Q: What does vdW-DF-C09 give for Ag in Fm-3m?
A: The single-crystal elastic constant C44 is 58.05 GPa.
As measured, it has a C44 of 46.1 GPa (single crystal).

Task: estimate the DFT (PBEsol) result for Gd2SiWO8 in No. 82.
Answer: maximum site-projected spin moment 6.788 μ_B

Task: estimate the PET-OMat-S (machine-learned potential) result for Ag2CuIn in No. 156 (+2.25% shear strain between [11-20] and [0001]).
Answer: E_strain 0.943 meV per atom and shear component of the stress tensor 0.733 GPa

Q: What does mBJ give for In3NAs2 in No. 44 (+3% biaxial strain in the (001) plane)?
A: The calculated energy band gap is 0.0 eV.

Q: What does PBE0 give for GaAlPSb in No. 25 (+1% biaxial strain in the (010) plane) (remark: doubtful: the step to a band edge, which was taken from another method's bands, may not hold here)?
A: The calculated energy band gap is 1.5 eV.

Q: What does HSE06@PBE give for HfPbSiGeO8 in No. 44?
A: The calculated min. direct gap is 2.409 eV.

Task: estimate the DFT (r2SCAN) result for RuRh in No. 5 (-0.5% biaxial strain in the (010) plane).
Answer: maximum distance from Ru to its first-shell neighbors 2.717 Å and ε_zz (z normal to the (010) plane) 0.349 %

Task: estimate the PET-OMat-S (machine-learned potential) result for ScTaSbP in No. 187.
Answer: formation energy per atom -0.7 eV atom⁻¹